{"formula": "SiOCH, modeled as methylated amorphous SiO₂ with 2.8 Si-CH₃ and 1.4 OH per nm²", "case": "reaction O-H* + Ru(EtCp)2 → O-Ru(EtCp)* + EtCpH (Ru(EtCp)2 = bis(ethylcyclopentadienyl)ruthenium) at a full inhibitor layer of butanoic acid (bound by nPrCOOH + OH* → C4H7O2* + H2O; 0.7 per nm²), lateral cell area: 1.45 nm²", "xc": "r²SCAN+rVV10", "remark": "not checked against measurements; one patch of a glass that a learned potential made; the slab may have a lower form", "apparent barrier (transition state vs. separated reactants) [eV]": 1.75, "activation barrier relative to the adsorbed state [eV]": 2.44, "increase in TS energy caused by the inhibitor, relative to the uninhibited surface, each at its best site [eV]": 0.57, "E(adsorbed products) − E(separated reactants) [eV]": 1.01, "reaction energy from the separated reactants to the separated products [eV]": 2.53}
{"formula": "clean tungsten (110) surface", "case": "reaction MoOCl4 → MoOCl3* + Cl* at a full inhibitor layer of 3-hexyne (bound by hexyne → C6H9* + ½ H2; 3.4 per nm²), lateral cell area: 1.48 nm²", "xc": "optB88-vdW//r²SCAN+rVV10", "remark": "not checked against measurements; its electronic state is in doubt", "apparent barrier (transition state vs. separated reactants) [eV]": -0.37}
{"formula": "clean ruthenium (0001) surface", "case": "reaction Ru(cymene)(chd) → Ru(cymene)* + chd* (Ru(cymene)(chd) = (1,3-cyclohexadiene)(p-cymene)ruthenium) at a full inhibitor layer of aniline (bound by aniline → C6H6N* + ½ H2; 1.9 per nm²), lateral cell area: 1.57 nm²", "xc": "r²SCAN+rVV10", "remark": "not checked against measurements; a spectator ligand has slipped on or left its metal; from a constrained structure, not a true saddle", "apparent barrier (transition state vs. separated reactants) [eV]": 1.21, "activation barrier relative to the adsorbed state [eV]": 2.41, "increase in TS energy caused by the inhibitor, relative to the uninhibited surface, each at its best site [eV]": 4.02}
{"formula": "clean molybdenum (110) surface", "case": "reaction [CH3O3S]* + MoCl5 → Cl* + [CH3O3S]MoCl4* at a full inhibitor layer of methanesulfonic acid (bound by MeSO3H → CH3SO3* + ½ H2; 5.9 per nm²), less one molecule per cell,, lateral cell area: 1.54 nm²", "xc": "r²SCAN+rVV10", "remark": "not checked against measurements; the reference layer relaxed to a lower form; the top may be a constrained point on the way into the layer", "apparent barrier (transition state vs. separated reactants) [eV]": -1.09}
{"formula": "clean cobalt (0001) surface", "case": "reaction Ru(EtCp)2 → Ru(EtCp)* + EtCp* (Ru(EtCp)2 = bis(ethylcyclopentadienyl)ruthenium) at a full inhibitor layer of aniline (bound by aniline → C6H6N* + ½ H2; 2.0 per nm²), less one molecule per cell,, lateral cell area: 1.47 nm²", "xc": "rev-vdW-DF2//r²SCAN+rVV10", "remark": "not checked against measurements; from a constrained structure, not a true saddle; the top may be a constrained point on the way into the layer", "apparent barrier (transition state vs. separated reactants) [eV]": -0.32, "activation barrier relative to the adsorbed state [eV]": 0.55, "increase in TS energy caused by the inhibitor, relative to the uninhibited surface, each at its best site [eV]": 0.07}
{"formula": "a-Si₃N₄ with 4.3 NH₂/nm² and 4.3 NH/nm²", "case": "reaction Mo(cht)(CO)3 → Mo(cht)(CO)2* + CO (Mo(cht)(CO)3 = tricarbonyl(cycloheptatriene)molybdenum) at a full inhibitor layer of acetylacetone (enol) (bound by Hacac + NH2* → C5H7O2* + NH3; 3.4 per nm²), less one molecule per cell,, lateral cell area: 1.16 nm²", "xc": "r²SCAN+rVV10", "remark": "not checked against measurements; from a constrained structure, not a true saddle; its edge-sharing tetrahedra may be unusually reactive; one patch of a glass that a learned potential made; the slab has a lower form", "apparent barrier (transition state vs. separated reactants) [eV]": 2.25, "activation barrier relative to the adsorbed state [eV]": 3.05, "increase in TS energy caused by the inhibitor, relative to the uninhibited surface, each at its best site [eV]": 1.68}
{"formula": "clean copper (111) surface", "case": "reaction C4H4N* + H2O → pyrrole + OH* at a full inhibitor layer of pyrrole (bound by pyrrole → C4H4N* + ½ H2; 4.0 per nm²), lateral cell area: 1.48 nm²", "xc": "r²SCAN+rVV10", "remark": "this method missed its lab check on layers' densities and losses", "apparent barrier (transition state vs. separated reactants) [eV]": -0.22, "E(adsorbed products) − E(separated reactants) [eV]": -0.46, "overall reaction energy, separated reactants to separated products (annealed surface) [eV]": 0.47}
{"formula": "amorphous HfO2 with 6.7 OH per nm²", "case": "reaction O-[C5H13O2Si]* + Hf(MeCp)2Me(OMe) → O-Hf(MeCp)2(OMe)* + [C5H13O2Si]Me* (Hf(MeCp)2Me(OMe) = methoxo(methyl)bis(methylcyclopentadienyl)hafnium) at a full inhibitor layer of trimethoxy(propyl)silane (bound by Si(nPr)(OMe)3 + H* → SiC5H13O2* + CH4O; 2.5 per nm²), less one molecule per cell,, 1.19 nm² cell", "xc": "HSE06-D3(BJ)//r²SCAN+rVV10", "remark": "not checked against measurements; a spectator ligand has slipped on or left its metal; an unconfirmed saddle; one patch of a glass that a learned potential made", "apparent barrier (transition state vs. separated reactants) [eV]": 0.98, "activation barrier relative to the adsorbed state [eV]": 2.19}